* β-Ga2O3, O-site Si (Si_O), threefold (two tetrahedral Ga neighbors) O site, neutral, Si relaxed off the site, 1e20 defects/cm³: PBEsol (partly with r²SCAN force constants) + T-matrix and Boltzmann transport (remark: the same calculation in r2SCAN missed its lab check) average phonon-defect scattering rate at 1.5 THz 4.1 ns⁻¹, average phonon-defect scattering rate at 2 THz 25 ns⁻¹, average phonon-defect scattering rate at 3 THz 130 ns⁻¹, average phonon-defect scattering rate at 4 THz 120 ns⁻¹, average phonon-defect scattering rate at 6 THz 130 ns⁻¹
* AlN, N-site C (C_N), charge +5, C relaxed off the site, like an interstitial beside a vacancy, no free-carrier scattering, 1e20 defects/cm³: HSE06 (partly with r²SCAN force constants) + T-matrix and Boltzmann transport (remark: the same calculation in r2SCAN missed its lab check on dopants that give free carriers; the defect's scattering is probably a little low; the force constants are rough) average phonon-defect scattering rate at 2 THz 3.0 ns⁻¹, average phonon-defect scattering rate at 3 THz 18 ns⁻¹, average phonon-defect scattering rate at 4 THz 77 ns⁻¹, average phonon-defect scattering rate at 6 THz 420 ns⁻¹, average phonon-defect scattering rate at 8 THz 290 ns⁻¹, average phonon-defect scattering rate at 12 THz 270 ns⁻¹